Computed values

TaCO4 (R-3) by r²SCAN -> E_form -2.27 eV atom⁻¹
monoclinic CoGeNS₂ (P2₁/c, #14) by r2SCAN+rVV10 -> net spin moment 0.00 μB/atom
RbFeSe2 (C2/c) by r²SCAN -> mean atomic volume 29.8 Å³/atom
trigonal MgMoF₈ (P3̄, #147) by r2SCAN+rVV10 -> E_form -3.03 eV atom⁻¹
cubic Cu₃AsTe₄ (P4̄3m, #215) by r2SCAN+rVV10 -> bulk modulus B0 60 GPa
monoclinic Sc₄ZrN₂ (P2₁/m, #11) by r²SCAN -> net spin moment 0.00 μB/atom
orthorhombic Ta₂PtSn₃ (Cmmm, #65) by r²SCAN -> net spin moment 0.00 μB/atom
monoclinic vanadium monoxide(1 0 1) (C2/m, #12) by r²SCAN -> surface energy 1.38 J m⁻²
Ta15MnC16 (Im-3m), double counting: fixed, bands: pbesol, kelvin: 600 by PBEsol+DMFT at 600 K with a fixed double counting, paramagnetic -> energy gap from paramagnetic DMFT 0.0 eV, DMFT local moment m_loc on long timescales 3.09 μ_B, DMFT instantaneous local magnetic moment 3.41 μ_B
tetragonal Hf₄W₇Tc₃Zn₂ (P4/mmm, #123) by r²SCAN -> mean atomic volume 16.6 Å³/atom
Ba2CuNbO6 (I41/amd) by r²SCAN -> modulus of elasticity in shear 88 GPa, tensile modulus 221 GPa
W2RhZn (Cmme) by r²SCAN -> net spin moment 0.00 μB/atom